Calculated properties

PBEsol run on Ir3Co4 (R3m) (remark: without LO-TO splitting) finished: maximum zone-center phonon frequency (no LO-TO splitting) = 286 cm⁻¹